Compound	Case	Method	Remark	Result
β-Si3N4(0001) with 6.0 OH and 6.0 NH per nm²	reaction O-H* + MoCl5 → O-MoCl4* + HCl, 1.50 nm² cell, gas at 10 Pa	transition-state theory on HSE06-D3(BJ)//r2SCAN+rVV10	r2SCAN+rVV10 missed its lab check on sticking probabilities; a higher saddle may lie on the way; includes a surface proton's move; the slab has a lower form	base-10 logarithm of the per-site net rate in s⁻¹ at 150 °C, assuming no competing reactions -6.4; base-10 logarithm of the per-site net rate in s⁻¹ at 250 °C, assuming no competing reactions -2.7; base-10 logarithm of the per-site net rate in s⁻¹ at 350 °C, assuming no competing reactions -0.7; base-10 logarithm of the per-site net rate in s⁻¹ at 450 °C, assuming no competing reactions -0.5
a-HfO₂ slab with 6.7 surface OH per nm²	reaction [C4H9O3P]H* + MoO2Cl2 → [C4H9O3P]MoOCl2(OH)* at a full inhibitor layer of butylphosphonic acid (bound by BuPO3H2 + OH* → PC4H10O3* + H2O; 3.3 per nm²), less one molecule per cell,, 1.19 nm² surface unit cell, gas-phase pressure of 10 Pa	transition-state theory on HSE06-D3(BJ)//r2SCAN+rVV10	not checked against measurements; one patch of a glass that a learned potential made; the product can fall back, so it assumes a further step that takes 1 s; with estimated vibrations	base-10 logarithm of the per-site net rate in s⁻¹ at 250 °C, assuming no competing reactions -5.1; base-10 logarithm of the per-site net rate in s⁻¹ at 400 °C, assuming no competing reactions -7.0; base-10 logarithm of the per-site net rate in s⁻¹ at 550 °C, assuming no competing reactions -8.2